Calculated properties

Task: estimate the r2SCAN result for the (02-21) twin boundary in corundum Al2O3 (remark: not checked against measurements).
Answer: W_sep 2.89 J/m^2

Q: What does RPBE give for the bcc Mo(110) / 55.2 O atoms per nm² / bcc Mo(110) junction (listed from the bottom up, close-packed rows parallel) (remark: the same calculation in r2SCAN missed its lab check; an idealized interface; the parted faces rebuild; a lower structure may exist)?
A: The work of separation along the weakest cleavage plane is 0.48 J/m^2.

Q: What does RPBE give for the Σ37 (610)[001] symmetric tilt grain boundary in fcc Al (remark: not checked against measurements)?
A: The W_sep is 1.32 J/m^2.

Task: estimate the HSE06 result for monoclinic HfO2 with a (031) twin boundary (remark: not checked against measurements; the cut leaves faces that lie above the crystal's plain ones).
Answer: W_sep 2.29 J/m^2

Task: estimate the r2SCAN result for the Σ25 (430)[001] symmetric tilt grain boundary in CsCl-type RhAl (remark: not checked against measurements; may depend on the cell's size).
Answer: W_sep 2.86 J/m^2

Task: estimate the RPBE result for the twin boundary with (323) boundary plane in WSi2 (C11b structure) (remark: not checked against measurements).
Answer: W_sep 3.05 J/m^2

Task: estimate the PBEsol result for the Σ17 (223)[1-10] symmetric tilt GB of CsCl-type RuAl (remark: not checked against measurements).
Answer: W_sep 4.51 J/m^2

Task: estimate the r2SCAN result for the Σ9 (110) twist grain boundary in fcc Rh (remark: not checked against measurements; the cut leaves faces that lie above the crystal's plain ones).
Answer: W_sep 3.89 J/m^2